Cs2MgPbS4 (space group I-42m, No. 121) was studied in DFT-PBEsol (remark: without LO-TO splitting), where its highest zone-center phonon frequency equals 325 cm⁻¹.
LaAuSe2 (space group C2/m, No. 12) was studied in DFT-r2SCAN, where its density equals 6.698 g/cm³, its mean distance to the nearest neighbour equals 2.571 Å, its lattice constant a equals 7.700 Å, its lattice constant b equals 4.844 Å, its lattice constant c equals 6.964 Å and its β of the conventional cell equals 109.5 °.
Within DFT-HSE06, PbSnSeTe (space group P21/m, No. 11) is found to have a density of 7.184 g/cm³, a mean distance to the nearest neighbour of 3.058 Å, a lattice constant a of 7.668 Å, a lattice constant b of 4.430 Å, a lattice constant c of 7.687 Å and a β of the conventional cell of 109.5 °.
Within MEAM (force field), MnCo (space group Pmma, No. 51) (+1% equibiaxial strain in (001)) is found to have an energy relative to the unstrained cell of 1.713 meV/atom and a mean in-plane stress, positive in tension of 2.404 GPa.
Within DFT-PBEsol, IrAgCuGa (space group F-43m, No. 216) is found to have a formation energy of -0.06 eV per atom.
Within optB88-vdW, NaLi2MoF6 (space group R-3, No. 148) (uniaxial [0001] strain of +3%) is found to have a net magnetic moment of 0.30 μB per atom.
BaAl2As2 (space group R-3m, No. 166) (cell parameters taken from BaGa2As2) was studied in DFT-r2SCAN, where its density of states within about 0.2 eV of the Fermi level equals 0.066 states/eV per atom.
Cs3F2Br (space group P-3m1, No. 164) (-3% equibiaxial strain in (10-10)) was studied in DFT-HSE06, where its calculated smallest direct gap equals 5.528 eV.